First-principles data

Pt5InAl4 (P4/mmm) by PBEsol (remark: without LO-TO splitting) => maximum zone-center phonon frequency (no LO-TO splitting) 356 cm^-1